Calculated properties

Calculations on luzonite Al0.25Ga0.75As with PET-OMAD-S (machine-learned potential) yield a volume of 22.8 Å³/atom.
Calculations on TiNiSi2 (space group #31) with DFT (LDA) yield a density of states within about 0.2 eV of the Fermi level of 0.372 states/eV per atom.
In experiments on AlN (P63mc), the shear modulus is 131 GPa (ceramic, average over several tests, plate impact tests), the Young's modulus is 300 GPa (ceramic, 95% purity, zero open porosity) and the Poisson's ratio is 0.24 (ceramic, 298 K, hot-pressed). With DFT-PBEsol, we obtain for aluminium nitride (AlN) (space group #216) a shear modulus (Hill average) of 119.7 GPa, a Young's modulus (Hill average) of 299.9 GPa, an elastic constant C11 of 288.5 GPa, an elastic constant C12 of 159.0 GPa, an elastic constant C44 of 180.5 GPa and a Poisson's ratio (Hill average) of 0.253.
Calculations on the (110) surface of Cu4Zn (space group I4/m) (8.2 Å film) with revPBE yield a density of states within about 0.2 eV of the Fermi level of 0.306 states/eV per atom.
With DFT-PBE, we obtain for a (110) slab of CoFe (about 10 Å thick, with Ag for the outermost Fe) a density of states within about 0.2 eV of the Fermi level of 0.764 states/eV per atom, a spin polarisation near the Fermi level of -58.56 % and a largest spin moment on one atom of 2.683 μB.
Calculations on a (111) slab of niobium metal (Nb) (about 10 Å thick) with DFT-PBE yield a work function of 3.82 eV.
Calculations on a (110) slab of tungsten(IV) oxide (WO2) (about 10 Å thick, with Se for the outermost O) with DFT-r2SCAN yield a work function of 4.66 eV.
Calculations on the (0001) RuCo2 surface (space group #164) (12.2 Å film) with DFT (LDA) (remark: not the ground state) yield a net moment of 0.87 μB/atom.